According to scalar-relativistic r2SCAN, a free pair of neutral magnesium and bromine atoms (lowest state found, head-on (180° c.m. scattering), c.m. energies) (remark: not checked against measurements) has a minimum internuclear distance at a collision energy of 3000 eV of 0.312 Å.

According to scalar-relativistic ωB97M-V, a free pair of neutral manganese and xenon atoms (lowest state found, head-on (180° c.m. scattering), c.m. energies) (remark: not checked against measurements) has a minimum internuclear distance at a collision energy of 1000 eV of 0.621 Å and a minimum internuclear distance at a collision energy of 3000 eV of 0.444 Å.

At the scalar-relativistic PBE0 level, a free pair of neutral aluminum and manganese atoms (lowest state found, head-on (180° c.m. scattering), c.m. energies) (remark: not checked against measurements) shows a minimum internuclear distance at a collision energy of 1 eV of 1.902 Å, a minimum internuclear distance at a collision energy of 3 eV of 1.701 Å, a minimum internuclear distance at a collision energy of 10 eV of 1.422 Å, a minimum internuclear distance at a collision energy of 30 eV of 1.161 Å, a minimum internuclear distance at a collision energy of 100 eV of 0.898 Å and a minimum internuclear distance at a collision energy of 300 eV of 0.657 Å.

At the scalar-relativistic CCSD(T) level, an isolated pair of neutral He and Br atoms (lowest electronic state found, head-on collision, by centre-of-mass energy) (remark: not checked against measurements) shows a minimum internuclear distance at a collision energy of 1 eV of 1.834 Å, a minimum internuclear distance at a collision energy of 3 eV of 1.512 Å, a minimum internuclear distance at a collision energy of 10 eV of 1.155 Å, a minimum internuclear distance at a collision energy of 30 eV of 0.858 Å, a minimum internuclear distance at a collision energy of 100 eV of 0.608 Å and a minimum internuclear distance at a collision energy of 300 eV of 0.4056 Å.